Calculated properties

We ran r2SCAN+rVV10 on trisilylamine adsorbed on bare Pt(111) (coverage 0.94 per nm², reacted: split into Si3NH3 (on Pt) and 6 × H (on Pt), 6 Si-H bonds opened) and found that its non-local dispersion part of the adsorption energy is -0.85 eV.